crystal & space group & case & theory & remark & result \\
\hline
Hf2S2SeTe & Pm & - & PBE+D3(BJ) & doubtful: the average over energy may be far from the value at the Fermi level itself, and can even change the other way & density of states within about 0.4 eV of the Fermi level 0.324 states/eV per atom \\
Ni$_{7}$CoGe$_{4}$Si$_{4}$ & Pm, #6 & under biaxial strain of -1% in the (010) plane & PBEsol & - & density of states within about 0.4 eV of the Fermi level 0.298 states/eV per atom; energy relative to the unstrained cell 1.218 meV/atom; mean in-plane stress, positive in tension -1.616 GPa \\